First-principles data

1. amorphous In-Ga-Zn-O (In:Ga:Zn = 2:3:1), O atom (bonded to 1 In, 1 Ga and 1 Zn; 3.30 Å from the defect) at an O vacancy (charge 0; the missing O was bonded to 1 In, 1 Ga and 2 Zn; nearest metals Ga at 1.3 Å, Zn at 1.8 Å, Zn at 1.9 Å, In at 2.4 Å and In at 3.3 Å): r²SCAN (remark: such values missed their lab check; a learned potential made the glass) quadrupole coupling C_Q of ¹⁷O 4.74 MHz, field-gradient asymmetry η 0.24
2. amorphous In-Ga-Zn-O (In:Ga:Zn = 2:1:3), O atom (bonded to 2 In and 2 Zn; 3.03 Å from the defect) at an O vacancy (charge 0; the missing O was bonded to 2 In and 1 Zn; nearest metals Zn at 1.3 Å, In at 2.1 Å, In at 2.2 Å, Ga at 2.9 Å and Ga at 3.0 Å): r²SCAN (remark: such values missed their lab check; a learned potential made the glass) quadrupole coupling C_Q of ¹⁷O 3.73 MHz, field-gradient asymmetry η 0.40
3. amorphous gallium zinc oxide with an atomic Ga:Zn ratio of 1:5, O atom (bonded to 2 Ga and 1 Zn; 3.75 Å from the defect) at an O vacancy (charge +2; the missing O was bonded to 1 Ga and 3 Zn; nearest metals Ga at 2.0 Å, Zn at 2.1 Å, Zn at 2.6 Å, Zn at 2.7 Å and Ga at 3.2 Å): HSE06 on r2SCAN geometries (remark: such values missed their lab check; a learned potential made the glass) quadrupole coupling C_Q of ¹⁷O 5.44 MHz
4. underdense amorphous InGaZnO₄ of density 5.53 g/cm³, O atom (bonded to 1 Ga and 2 Zn; 2.99 Å from the defect) at two interstitial H from a split H2 (charge 0; as one H on metal and a hydroxyl; the metals nearest to either H are Zn at 1.7 Å, Zn at 1.7 Å, Zn at 2.3 Å, Ga at 2.4 Å and Ga at 2.6 Å): LAK on r2SCAN geometries (remark: such values missed their lab check; a learned potential made the glass) quadrupole coupling C_Q of ¹⁷O 4.43 MHz
5. amorphous gallium zinc oxide with an atomic Ga:Zn ratio of 5:1, O atom (bonded to 3 Ga; 3.95 Å from the defect) at interstitial H (charge +1; as a hydroxyl; nearest metals Ga at 2.4 Å, Ga at 2.4 Å, Ga at 2.8 Å, Ga at 3.0 Å and Ga at 3.1 Å): LAK on r2SCAN geometries (remark: such values missed their lab check; a learned potential made the glass) quadrupole coupling C_Q of ¹⁷O 4.88 MHz
6. amorphous indium gallium oxide with an atomic In:Ga ratio of 2:1, O atom (bonded to 3 In; 3.43 Å from the defect) at an O vacancy (charge 0; the missing O was bonded to 4 In; nearest metals In at 1.7 Å, In at 1.9 Å, In at 2.3 Å, In at 2.4 Å and Ga at 3.5 Å): LAK on r2SCAN geometries (remark: such values missed their lab check; a learned potential made the glass; it may ionize in a larger cell) quadrupole coupling C_Q of ¹⁷O 2.43 MHz
7. amorphous In-Ga oxide (In:Ga = 1:5), O atom (bonded to 1 In and 2 Ga; 3.21 Å from the defect) at an O vacancy (charge +2; the missing O was bonded to 1 In and 2 Ga; nearest metals Ga at 1.7 Å, Ga at 2.3 Å, In at 2.5 Å, Ga at 3.0 Å and Ga at 3.2 Å): LAK on r2SCAN geometries (remark: such values missed their lab check; a learned potential made the glass; the sign means little, as η is near 1) quadrupole coupling C_Q of ¹⁷O -4.49 MHz
8. amorphous In-Ga-Zn oxide (In:Ga:Zn = 3:1:1), O atom (bonded to 2 In and 2 Ga; 2.57 Å from the defect) at interstitial H (charge +1; as a hydroxyl; nearest metals Ga at 2.4 Å, In at 2.6 Å, Ga at 2.6 Å, In at 2.9 Å and In at 2.9 Å): LAK on r2SCAN geometries (remark: such values missed their lab check; a learned potential made the glass) quadrupole coupling C_Q of ¹⁷O 2.10 MHz
9. amorphous indium zinc oxide with an atomic In:Zn ratio of 1:2, O atom (bonded to 1 In and 2 Zn at 1.98 to 2.07 Å), quenched structure 4, no defects: HSE06 on r2SCAN geometries (remark: such values missed their lab check; a learned potential made the glass) quadrupole coupling C_Q of ¹⁷O 3.71 MHz
10. amorphous In-Ga-Zn-O (In:Ga:Zn = 3:2:1), O atom (bonded to 1 In and 2 Ga; to 3 In and 1 Ga without the defect; 2.72 Å from the defect) at an O vacancy holding one H (charge -1; as H on metal; the missing O was bonded to 2 In and 2 Ga; nearest metals Ga at 1.6 Å, Ga at 1.7 Å, In at 2.5 Å, In at 2.9 Å and In at 3.5 Å): LAK on r2SCAN geometries (remark: such values missed their lab check; a learned potential made the glass; metals trap two of the electrons, and in HSE06 such forms are almost never as stable as charge +1; includes a lasting rearrangement of the glass) quadrupole coupling C_Q of ¹⁷O 3.75 MHz
11. amorphous In-Ga-Zn-O (In:Ga:Zn = 1:1:4), O atom (bonded to 1 In and 3 Zn at 1.93 to 2.46 Å), quenched structure 5, no defects: HSE06 on r2SCAN geometries (remark: such values missed their lab check; a learned potential made the glass) quadrupole coupling C_Q of ¹⁷O -1.42 MHz
12. non-crystalline Ga₂O₃, O atom (bonded to 3 Ga; 3.92 Å from the defect) at interstitial H (charge -1; as a hydroxyl; nearest metals Ga at 2.3 Å, Ga at 2.5 Å, Ga at 2.7 Å, Ga at 2.8 Å and Ga at 3.0 Å): r²SCAN (remark: such values missed their lab check; a learned potential made the glass; metals trap two of the electrons; includes a lasting rearrangement of the glass) quadrupole coupling C_Q of ¹⁷O 4.11 MHz, field-gradient asymmetry η 0.75
13. amorphous In-Ga-Zn-O (In:Ga:Zn = 10:1:1), O atom (bonded to 3 In; to 4 In without the defect; 1.80 Å from the defect) at interstitial H (charge -1; as a hydroxyl; nearest metals In at 2.6 Å, In at 2.6 Å, In at 2.8 Å, In at 2.9 Å and Zn at 2.9 Å): r²SCAN (remark: such values missed their lab check; a learned potential made the glass; metals trap two of the electrons, and in HSE06 such forms are almost never as stable as charge +1; includes a lasting rearrangement of the glass) quadrupole coupling C_Q of ¹⁷O 3.22 MHz, field-gradient asymmetry η 0.62
14. amorphous indium zinc oxide with an atomic In:Zn ratio of 1:5, O atom (bonded to 1 In and 3 Zn; 3.00 Å from the defect) at an O vacancy (charge +2; the missing O was bonded to 1 In and 3 Zn; nearest metals Zn at 2.2 Å, In at 2.3 Å, Zn at 2.3 Å, Zn at 2.5 Å and Zn at 3.3 Å): LAK on r2SCAN geometries (remark: such values missed their lab check; a learned potential made the glass) quadrupole coupling C_Q of ¹⁷O -2.04 MHz
15. amorphous In-Ga-Zn-O (In:Ga:Zn = 1:2:1), O atom (bonded to 1 In and 2 Ga at 1.84 to 2.06 Å), quenched structure 8, no defects: HSE06 on r2SCAN geometries (remark: such values missed their lab check; a learned potential made the glass) quadrupole coupling C_Q of ¹⁷O 5.29 MHz
16. amorphous indium zinc oxide with an atomic In:Zn ratio of 2:1, O atom (neighbours In at 2.11 Å (which has 5 O), In at 2.13 Å (5 O), In at 2.14 Å (5 O), Zn at 2.29 Å (3 O); 3.41 Å from the defect) at an O vacancy holding one H (charge -1; as H on metal; the missing O was bonded to 4 In; nearest metals In at 1.7 Å, In at 2.4 Å, In at 2.5 Å, In at 2.5 Å and Zn at 2.8 Å): LAK on r2SCAN geometries (remark: such values missed their lab check; a learned potential made the glass; it may ionize in a larger cell; metals trap two of the electrons, and in HSE06 such forms are almost never as stable as charge +1; includes a lasting rearrangement of the glass) quadrupole coupling C_Q of ¹⁷O 3.12 MHz, field-gradient asymmetry η 0.70